Simulation summary

DFT-PBEsol run on trigonal PbHgS2 in P3m1, at the lattice parameters of SnHgS2 finished: density of states within about 0.2 eV of the Fermi level = 0.135 states/eV per atom, elastic constant C11 = 68.53 GPa, elastic constant C12 = 31.09 GPa, elastic constant C13 = 2.96 GPa, elastic constant C33 = -4.66 GPa, elastic constant C44 = -2.49 GPa
LAK run on orthorhombic ordered WSi1.5Ge0.5 in Amm2, uniaxial strain ε = +1.2% along [100] finished: density of states within about 0.2 eV of the Fermi level = 0.072 states/eV per atom
DFT-PBEsol run on hexagonal Mo2Ga2C in P63/mmc finished: density of states within about 0.2 eV of the Fermi level = 0.398 states/eV per atom
DFT-r2SCAN run on orthorhombic Ir5Co in Cmmm finished: density of states within about 0.2 eV of the Fermi level = 1.012 states/eV per atom
DFT-r2SCAN run on SnGePb6 in Pmm2, at 1 GPa finished: density of states within about 0.2 eV of the Fermi level = 0.239 states/eV per atom
DFT-HSE06 run on Fe6InSb in P4/mmm finished: density of states within about 0.2 eV of the Fermi level = 0.334 states/eV per atom, spin polarisation near the Fermi level = -30.87 %, largest spin moment on one atom = 3.097 μB
DFT (LDA) run on hexagonal Nb6FeAl2 in P-62m finished: density of states within about 0.2 eV of the Fermi level = 0.735 states/eV per atom
DFT-r2SCAN run on tetragonal TiVO4 in I-4m2, +1.5% (001) biaxial strain, out-of-plane dimension fixed finished: density of states within about 0.2 eV of the Fermi level = 0.555 states/eV per atom, spin polarisation near the Fermi level = 99.99 %, largest spin moment on one atom = 1.060 μB, energy relative to the unstrained cell = 7.447 meV/atom, mean in-plane stress, positive in tension = 7.327 GPa